Computed values

| Formula | Case | Theory | Remark | Result |
|---|---|---|---|---|
| rutile TiO2 with 2 Sc for Ti and 1 O vacancy in 8 formula units | lowest arrangement found, (101) film clamped to the lattice of IrO2, space group P1 | GGA-PBEsol | not checked against measurements | lowest Γ-point optical phonon frequency (23-atom cell, no LO-TO splitting) 89 1/cm; frequency of the hardest optical Γ mode in the 23-atom cell with no LO-TO correction 840 1/cm |
| rutile-phase TiO₂ containing 1 Ba in place of Ti and 2 F in place of O per 16 formula units | lowest-energy config. found, stress σ = 0, s.g. P1 | GGA-PBEsol | not checked against measurements; the rutile cell is partly reconstructed; the rutile cell can't hold a distortion that may lower it | lowest Γ-point optical phonon frequency (48-atom cell, no LO-TO splitting) 54 1/cm; frequency of the hardest optical Γ mode in the 48-atom cell with no LO-TO correction 843 1/cm |